First-principles data

With LDA, we obtain for the (10-10) facet of hexagonal-diamond Ge (hydrogen-terminated film, 10.4 Å thick) an E_vac − E_VBM of 3.85 eV. Calculations on the (101) facet of Nb4CoSi in P4/mcc (3.9 Å thick layer) with PBEsol yield a mean distance to the closest neighbouring atom of 2.482 angstrom, a slab thickness between the outermost nuclei of 2.610 angstrom and a shortest interatomic contact of 2.341 angstrom. With GLLB-SC, we obtain for the (11-20) facet of ZnSiN2 in R3m (4.6 Å thick layer) a calculated minimum direct energy gap of 3.010 eV. Calculations on a two-dimensional crystal of SnPtSSe3 in Pm (2-layer-thick film) with PET-OMat-S+D3(BJ) (machine-learned potential) yield a cleavage energy of 0.51 J/m². Calculations on a W-for-vanadium substitution (W_{V}) in TiVSi4 in Amm2 (1 of 6 replaced) with PBEsol yield a DOS near E_F (about ±0.4 eV) of 0.519 states/eV per atom. Calculations on a neutral In-site vacancy (V_{In}) (site 2 of 4) in In4GaAlAs6 in P1 (36 atoms per supercell, pure elements as reference) with PBE+D3 (remark: doubtful: it includes the strain energy of another functional's geometry) yield a defect formation enthalpy ΔH_f of 2.47 eV. With WC, we obtain for neutral As on the Ga site (As_{Ga}) in ordered In0.5Ga0.5Sb0.5As0.5 in P3m1 (36 atoms per supercell) a calculated E_LUMO − E_HOMO of 0.000 eV. Calculations on a neutral Si-site vacancy (V_{Si}) (site 1 of 2) in Ge2Si in P3m1 (24 atoms per supercell) with PBE yield an average outward displacement of the defect's nearest neighbors of -0.127 angstrom and a max. displacement of host atoms of 0.499 angstrom. Calculations on Ag4BrCl3 in Pm-3m with PBE yield a calculated band gap of 0.70 eV. With rSCAN, we obtain for a sheet of InGaSSe in R3m (1 layer) (remark: doubtful: it includes the strain energy of another functional's geometry) a formation energy from the elements of -0.69 eV per atom. Calculations on the (010) surface of SnGeO4 in Cmmm (9.8 Å film) with PBEsol yield an E_vac − E_VBM of 7.19 eV. With SevenNet-l3i5 (machine-learned potential), we obtain for the (100) facet of CoAg2Cu in Ama2 (8.6 Å thick layer) a surface energy σ of 0.90 J/m². With vdW-DF-C09, we obtain for Rb3BrI2 in P4/mmm (remark: doubtful: it includes the strain energy of another functional's geometry) a formation energy from the elements of -2.07 eV per atom. With PBEsol, we obtain for the (110) facet of Heusler Ni2MnSn in Fm-3m (4.2 Å thick layer) a magnetic moment per atom of 1.13 μB/atom. With PET-MAD-S 1.6 (machine-learned potential), we obtain for TaRe2 in I4/mmm a formation energy from the elements of -0.18 eV per atom. With PBE+D3(BJ), we obtain for ordered Al0.25Ga0.75Te0.375Se0.375S0.25 in Pm a formation energy from the elements of -0.50 eV per atom. With rev-vdW-DF2, we obtain for a neutral H-site vacancy (V_{H}) in H2NiO2 in P-3m1 (biaxially strained by +0.75% in the (0001) plane, cell of 45 atoms) an average outward displacement of the defect's nearest neighbors of 0.046 angstrom and a max. displacement of host atoms of 0.442 angstrom. Calculations on a N-for-O substitution (N_{O}) (next to 3 Na and 1 Te) in Na2TeO in P31m (with 11.1% nitrogen) with PBEsol0 yield a total spin magnetic moment of the cell of 1 Bohr magnetons and a largest single-site spin moment (m_max) of 0.502 Bohr magnetons. Calculations on a neutral Al-site vacancy (V_{Al}) (next to 8 Al and 4 Ta) in TiWTa4Al18 in Cmmm (48 atoms per supercell) with r2SCAN yield a DOS near E_F (about ±0.4 eV) of 0.256 states/eV per atom. Calculations on ScGaBi2O6 in R3 with MACE-MPA-0 (machine-learned potential) yield a speed of sound (shear waves, polycrystal) of 2.297 km s⁻¹ and an elastic Debye temperature θ_D of 321.1 K. With MACE-MPA-0 (machine-learned potential), we obtain for a Sn-for-In substitution (Sn_{In}) in ordered In0.5AlGa0.5O3 in R3 (1 of 4 replaced) a substitution energy of 0.68 eV. With r2SCAN, we obtain for the (010) facet of ordered Sb2Te2.5Se0.5 in Cm (8.5 Å thick layer) an electron affinity (EA) of 4.05 eV. Calculations on a neutral Hg-site vacancy (V_{Hg}) in BaHg in Pm-3m (Hg-rich limit, 32-atom supercell) with PBE yield a defect formation enthalpy ΔH_f of 1.25 eV. Calculations on a two-dimensional crystal of Janus SnSSe (3-layer-thick film) with PBEsol+D3(BJ) (remark: doubtful) yield an electron affinity (EA) of 4.96 eV. With PBEsol, we obtain for CuInF4 in C2/m a lattice parameter a of 6.907 angstrom, a lattice parameter b of 7.325 angstrom, a c lattice constant of 3.348 angstrom, a crystallographic density D_x of 5.014 g/cm3, a mean distance to the closest neighbouring atom of 2.027 angstrom and a mean bond length at the Cu site for 2-fold coordination of 1.933 angstrom. Calculations on the (101) facet of Co2B in I4/mcm (8.1 Å thick layer) with PBE yield a mean distance to the closest neighbouring atom of 2.068 angstrom, a slab thickness between the outermost nuclei of 6.836 angstrom and a shortest interatomic contact of 2.017 angstrom. With MACE-MPA-0+D3(BJ) (machine-learned potential), we obtain for the (11-20) facet of Al3AsSb2 in P3m1 (10.6 Å thick layer) a surface energy σ of 0.73 J/m². Calculations on TiRuAgAl in F-43m with PBEsol yield a DOS near E_F (about ±0.2 eV) of 0.750 states/eV per atom and an average electron speed at the Fermi level of 3.654 10⁵ m/s. Calculations on SnPbSe2 in P4/mmm with PBEsol yield a volume per atom of 27.2 Å³ per atom. Calculations on the (11-20) facet of YAl2Si2 in P-3m1 (8.4 Å thick layer) with SevenNet-0 (machine-learned potential) yield a surface energy σ of 0.89 J/m². Calculations on the (11-20) facet of MoRu in P-6m2 (9.6 Å thick layer) with PBEsol yield a vacuum work function of 4.35 eV. Calculations on MgPb3O4 in P4mm with LDA yield a calculated max. energy gap near E_F of 1.654 eV and a calculated E_LUMO − E_HOMO of 1.654 eV.